Computed values

1. monoclinic O7 P1 V1 Zn2 in Cm, monoclinic: DFT (r2SCAN) modulus of elasticity in shear 34.0 GPa, Young's modulus 93.3 GPa, Poisson's ratio 0.37, density 4.33 g/cm^3, bulk modulus under hydrostatic loading 110 GPa, universal anisotropy index A^U 2.4
2. tetragonal Pd1 Ti2 W1 in P4/mmm, tetragonal: DFT (r2SCAN) V$_{zz}$(Pd) -8.79 ×10²¹ V/m², Pd quadrupolar asymmetry parameter η$_Q$ 0.00, Pd quadrupolar coupling magnitude 140 MHz, highest pure quadrupole resonance frequency of palladium 42.1 MHz
3. Ca3Zn8In3 in Immm: DFT (r2SCAN) worst-axis ρ$_{0λ}$ 19.9 ×10⁻¹⁶ Ω m²
4. monoclinic Bi3 Ca1 O14 Ru4 in C2, monoclinic: DFT (r2SCAN) number of electrons in occupied 6s states per Bi atom 1.8, centre of gravity of the occupied Bi 6s states with respect to the Fermi energy -9.38 eV, number of electrons in occupied 6p states per Bi atom 1.3, centre of gravity of the occupied Bi 6p states with respect to the Fermi energy -5.04 eV, number of electrons in occupied 4d states per Ru atom 5.8, centre of gravity of the occupied Ru 4d states with respect to the Fermi energy -3.70 eV
5. orthorhombic Al1 Co1 Mn1 Si1 in Pmmm, orthorhombic: DFT (r2SCAN) worst-axis ρ$_{0λ}$ 14.0 ×10⁻¹⁶ Ω m², spin polarization of the current -35 %
6. ScTiAu4Ga2 in P4/mmm: DFT (r2SCAN) interband contribution to ε$_2$ at 0.5 eV 34, interband contribution to ε$_2$ at 0.75 eV 33, interband contribution to ε$_2$ at 1 eV 47, interband contribution to ε$_2$ at 1.25 eV 44, interband contribution to ε$_2$ at 1.5 eV 34, interband contribution to ε$_2$ at 2 eV 18
7. NbGaSi in Cmcm: DFT (r2SCAN) bare intraband plasma frequency ħω_p 3.36 eV, minimum unscreened plasma energy over polarizations 2.59 eV, lowest volume plasmon energy E$_p$ 18.81 eV, solar-weighted absorptance of an optically thick sample 50 %, visible transmittance T$_{vis}$ at a film thickness of 10 nm 19 %, spectral width of the indefinite-permittivity range 0.06 eV
8. orthorhombic Ba5 Eu1 in Cmmm, orthorhombic: DFT (r2SCAN) E$_{form}$ 0.0 eV per atom